- OH-terminated α-Al2O3(0001) with 15.3 bridging OH per nm², one impact of a neutral 25 eV Ar atom, incident along the normal, aimed at a point 0.1 Å from the highest Al atom, on a line that passes 1.63 Å from H 0.8 Å above the top and 1.67 Å from H 0.8 Å above the top, slab at 0 K: r²SCAN molecular dynamics (remark: not checked against measurements; the total energy wasn't well conserved; one trajectory, not a mean) outgoing kinetic energy of the scattered argon projectile 5.27 eV, E_out/Ein for reflected Ar 21.1 %
- TiN(111), with a full layer of O in the places of the next N, one impact of a neutral 25 eV Ar atom, incident along the normal, on a line that passes 0.46 Å from O 0.9 Å above the top and 1.34 Å from Ti at the top, slab at 0 K: r²SCAN molecular dynamics (remark: not checked against measurements; one trajectory, not a mean) outgoing kinetic energy of the scattered argon projectile 2.86 eV, E_out/Ein for reflected Ar 11.4 %, angle between the outgoing direction of the reflected Ar and the surface normal 6 °, lab-frame scattering angle of reflected Ar w.r.t. its incident direction 174 °